[r2SCAN with semicore states] melt-quenched amorphous InGaZnO4 (quench rate 270 K/ps), O atom (bonded to 1 In and 2 Ga at 1.85 to 2.08 Å), defect-free, quenched sample 8 (remark: such values missed their lab check; a learned potential made the glass): ¹⁷O quadrupolar coupling constant C_Q = 5.52 MHz